Computed values

- Sn2GePb5 in Cmm2: LDA ΔEf 0.17 eV per atom
- InGaBP3 in P63mc: GGA-PBEsol ΔEf -0.01 eV per atom
- Bi2Te5 in Fdd2: LDA ΔEf 0.04 eV per atom
- FrAgF5 in C2/m: r²SCAN ΔEf -1.68 eV per atom
- RbAgZnO2 in I4mm: HSE ΔEf -0.71 eV per atom
- Mg3Pt3Ge in R-3m: mBEEF ΔEf -0.74 eV per atom
- InGa3AlN5 in R3m: GGA-PBEsol ΔEf -0.58 eV per atom
- Ti6RuAlC4 in P-6m2: HSE (remark: doubtful: it includes the strain energy of another functional's geometry) ΔEf -0.89 eV per atom
- Ti4InO2S in P-6m2: GGA-PBEsol ΔEf -1.69 eV per atom
- In2Ga2AlSb5 in I-4m2: HSE (remark: doubtful: it includes the strain energy of another functional's geometry) ΔEf -0.24 eV per atom
- NiAu3 in P63/mmc: vdW-DF-C09 ΔEf 0.13 eV per atom
- CsCdP in P-6m2: PET-OMAD-S (machine-learned potential) ΔEf -0.34 eV per atom